DFT results

1. La2AgCu [P4/mmm, No. 123], (1 1 0) surface plane, 5.2 Å thick: PBEsol electronic density of states near the Fermi level (within about 0.2 eV) 1.577 states/eV per atom
2. Cd5STe4 [Cm, No. 8], substitutional selenium on the tellurium site (site 2 of 4), site fraction 1/12: PBEsol substitutional energy -0.37 eV
3. Rb2SrSn2Se4 [C2/m, No. 12], substitutional phosphorus on the selenium site (7-fold site), site fraction 1/12: HSE06 substitutional energy 2.42 eV
4. In2GaP3 [Cm], Si substituting for P (site 1 of 6), 8.33% Si: r2SCAN theoretical largest energy gap near the Fermi level 1.091 eV, theoretical gap between the highest occupied and lowest unoccupied levels 0.000 eV
5. YScIr [Pnma, No. 62], (0 0 1) surface plane, 12.8 Å thick: PET-OMAD-S (machine-learned potential) surface energy per unit area 1.17 J/m²
6. La2RuNi3Si4 [P-4m2, No. 115], substitutional palladium on the ruthenium site, site fraction 1/4: AM05 electronic density of states near the Fermi level (within about 0.4 eV) 0.543 states/eV per atom
7. ScPd2In2 [P-3m1, No. 164], (0001) surface plane, 5.5 Å thick: HSE06 (remark: doubtful: it includes the strain energy of another functional's geometry) surface energy per unit area 1.04 J/m²
8. URh2Ge2 [P4/nmm, No. 129], (1 0 0) surface plane, 8.3 Å thick: r2SCAN (remark: not the ground state) electronic density of states near the Fermi level (within about 0.2 eV) 0.732 states/eV per atom, spin polarisation in the vicinity of the Fermi level 33.66 %, maximum local spin moment 2.271 μB
9. YCu3Ga2 [P63/mmc, No. 194], (10-10) surface plane, 3.5 Å thick: PBEsol E_vac − E_F 4.08 eV
10. LuAgSn [P-62m, No. 189], substitutional gold on the silver site, doped with 11.1% gold: r2SCAN electronic density of states near the Fermi level (within about 0.4 eV) 0.159 states/eV per atom
11. Na2LiRhH6 [Fm-3m], neutral Li vacancy, 40-atom cell, from the pure elements: rSCAN (remark: doubtful: it includes the strain energy of another functional's geometry) ΔE_f 3.48 eV
12. La2PTe [R-3m, No. 166]: HSE06 electronic density of states near the Fermi level (within about 0.4 eV) 0.345 states/eV per atom